Calculated properties

Q: What does DD-PBE0 on HSE06 geometries give for W_Si in 3C-SiC [F-43m, No. 216] (3C polytype, charge 0, spin 1, about Td symmetry, nucleus: Si with 4 C at 1.87 to 1.89 Å, 3.12 Å from the atom with the most spin, mean of 12 alike)?
A: The net spin on the atom (in its Voronoi cell) is 0.023 electrons.

Task: estimate the r2SCAN on HSE06 geometries result for the Be_C–H_i complex in cubic C [Fd-3m, No. 227] (charge 0, spin 1/2, about Cs symmetry, nucleus: C with 3 C at 1.50 to 1.51 Å, 1 H at 1.65 Å and 1 Be at 1.80 Å, with the most spin) (remark: probably depends on the cell's size).
Answer: net spin on the atom (in its Voronoi cell) 0.203 electrons

Task: estimate the r2SCAN on HSE06 geometries result for the S_N–Ti_Al complex in wurtzite AlN [P63mc, No. 186] (charge +1, spin 1/2, about Cs symmetry, nucleus: Al with 4 N at 1.85 to 1.94 Å, 2.72 Å from the atom with the most spin).
Answer: net spin on the atom (in its Voronoi cell) 0.006 electrons

Q: What does HSE06 hybrid DFT give for the Lu_Hf–Ti_Hf complex in monoclinic HfO2 [P21/c, No. 14] (charge 0, spin 1/2, about C1 symmetry, nucleus: Hf with 7 O at 2.04 to 2.27 Å, 2.27 Å from the atom with the most spin)?
A: The net spin on the atom (in its Voronoi cell) is -0.010 electrons, the net p spin on the atom (in its PAW sphere) is -0.001 electrons and the net d spin on the atom (in its PAW sphere) is -0.010 electrons.